DFT results

ScAlTe$_{3}$ (No. 11) was studied in PBEsol, where its theoretical energy band gap equals 0.92 eV.

Within WC, LaRh2GeP (I4mm) is found to have a theoretical energy band gap of 0.00 eV.

Within HSE06+D3(BJ), Bi$_{2}$Se$_{3}$ (No. 164) is found to have a theoretical energy band gap of 0.97 eV. In the lab, Bi2Se3 (tetradymite, R-3m) shows a band gap of 0.27 eV (298 K).

Within optB88-vdW, Sc$_{2}$S (No. 129) is found to have a theoretical energy band gap of 0.00 eV.